Calculated properties

K3USb3Se8 (space group R-3m, #166) by r²SCAN+rVV10 -> mean Bader charge (K) 0.80 e, mean Bader charge (U) 1.96 e, mean Bader charge (Sb) 1.09 e, mean Bader charge (Se) -0.95 e
MnFeIr4Ga2 (space group P4/mmm, #123) by DFT (r2SCAN) -> mean Bader charge (Mn) 0.97 e, mean Bader charge (Fe) 0.90 e, mean Bader charge (Ir) -0.87 e, mean Bader charge (Ga) 0.82 e
Y4AgGa12 (space group Im-3m, #229) by DFT (r2SCAN) -> mean Bader charge (Y) 1.57 e, mean Bader charge (Ag) -0.55 e, mean Bader charge (Ga) -0.48 e
Rb2NaCrF6 (space group Fm-3m, #225) by r²SCAN+U -> mean Bader charge (Rb) 0.91 e, mean Bader charge (Na) 0.91 e, mean Bader charge (Cr) 2.04 e, mean Bader charge (F) -0.79 e
La2PtCu3Sn4 (space group P-4m2, #115) by DFT (r2SCAN) -> mean Bader charge (La) 1.55 e, mean Bader charge (Pt) -1.31 e, mean Bader charge (Cu) -0.41 e, mean Bader charge (Sn) -0.14 e
Ca2FeNi3P4 (space group P-4m2, #115) by DFT (r2SCAN) -> mean Bader charge (Ca) 1.39 e, mean Bader charge (Fe) 0.51 e, mean Bader charge (Ni) -0.07 e, mean Bader charge (P) -0.77 e
CeSiBO5 (space group P3_1, #144) by r²SCAN+U -> mean Bader charge (Ce) 2.28 e, mean Bader charge (Si) 3.31 e, mean Bader charge (B) 2.44 e, mean Bader charge (O) -1.61 e
In3Zr3TiS8 (space group R-3m, #166) by DFT (r2SCAN) -> mean Bader charge (In) 0.70 e, mean Bader charge (Zr) 2.03 e, mean Bader charge (Ti) 1.70 e, mean Bader charge (S) -1.24 e
CuAuIn2S4 (space group Fmm2, #42) by DFT (r2SCAN) -> mean Bader charge (Cu) 0.54 e, mean Bader charge (Au) 0.09 e, mean Bader charge (In) 1.32 e, mean Bader charge (S) -0.82 e
Ti5Mo (space group P4/mmm, #123) by DFT (r2SCAN) -> mean Bader charge (Ti) 0.31 e, mean Bader charge (Mo) -1.54 e
samarium selenite (space group P-1, #2) by DFT (r2SCAN) -> mean Bader charge (Sm) 2.32 e, mean Bader charge (Se) 2.07 e, mean Bader charge (O) -1.20 e
Sc5Ga4Al (space group P4/mmm, #123) by DFT (r2SCAN) -> mean Bader charge (Sc) 1.35 e, mean Bader charge (Ga) -1.38 e, mean Bader charge (Al) -1.23 e
C12H10CdN2O8 (space group P2/c, #13) by r²SCAN+rVV10 -> mean Bader charge (N) -0.68 e, mean Bader charge (H) 0.34 e, mean Bader charge (Cd) 1.38 e, mean Bader charge (C) 0.45 e, mean Bader charge (O) -1.10 e
InAlSb2 (space group I-42d, #122) by r²SCAN+rVV10 -> mean Bader charge (In) 0.53 e, mean Bader charge (Al) 1.80 e, mean Bader charge (Sb) -1.17 e
ScPaTi2O8 (space group I-4, #82) by DFT (r2SCAN) -> mean Bader charge (Sc) 2.17 e, mean Bader charge (Pa) 3.06 e, mean Bader charge (Ti) 2.30 e, mean Bader charge (O) -1.23 e
C15H9NO6 (space group P2_1/m, #11) by r²SCAN+rVV10 -> mean Bader charge (C) 0.26 e, mean Bader charge (H) 0.18 e, mean Bader charge (O) -0.95 e, mean Bader charge (N) 0.26 e
Mg2Ni2Zn (space group P4/mbm, #127) by DFT (r2SCAN) -> mean Bader charge (Mg) 1.55 e, mean Bader charge (Ni) -1.34 e, mean Bader charge (Zn) -0.41 e
BaAgF4 (space group I4/mcm, #140) by DFT (r2SCAN) -> mean Bader charge (Ag) 1.24 e, mean Bader charge (Ba) 1.74 e, mean Bader charge (F) -0.74 e
K2SiO2(OH)2·5H2O (space group P21) by r²SCAN+rVV10 -> mean Bader charge (K) 0.88 e, mean Bader charge (H) 0.63 e, mean Bader charge (Si) 3.31 e, mean Bader charge (O) -1.40 e
PtSiS (space group P2_13, #198) by DFT (r2SCAN) -> mean Bader charge (Pt) -1.02 e, mean Bader charge (Si) 1.83 e, mean Bader charge (S) -0.82 e
Ba4Sb4Se11 (space group Pnnm, #58) by r²SCAN+rVV10 -> mean Bader charge (Ba) 1.48 e, mean Bader charge (Sb) 0.93 e, mean Bader charge (Se) -0.88 e
ScTi2Ni9 (space group P4/mmm, #123) by DFT (r2SCAN) -> mean Bader charge (Sc) 1.50 e, mean Bader charge (Ti) 1.45 e, mean Bader charge (Ni) -0.49 e
Ba3Pd2Sn3 (space group Cmcm, #63) by DFT (r2SCAN) -> mean Bader charge (Ba) 1.20 e, mean Bader charge (Pd) -0.97 e, mean Bader charge (Sn) -0.56 e
Sr2MnPt3Sb4 (space group P-4m2, #115) by DFT (r2SCAN) -> mean Bader charge (Sr) 1.45 e, mean Bader charge (Mn) 0.66 e, mean Bader charge (Pt) -1.16 e, mean Bader charge (Sb) -0.02 e